DFT results

| formula | space group | system | method | surface energy [J/m2] |
|---|---|---|---|---|
| Pd₂NbAl | #123 | (102) surface | r2SCAN | 1.77 |
| NbO₂ (niobium(IV) oxide) | #14 | (100) surface | r2SCAN+rVV10 | 1.44 |